First-principles data

- β-gallium(III) selenide [Cc]: the study of doping limits (r2SCAN, against HSE06's band edges) n-type doping limit below the conduction band minimum 0.011 eV, E_pin(p-type) − E_VBM -0.02 eV
- TiGeO4 [Cmmm]: the study of doping limits (r2SCAN, against HSE06's band edges) n-type doping limit below the conduction band minimum -0.73 eV, E_pin(p-type) − E_VBM 0.98 eV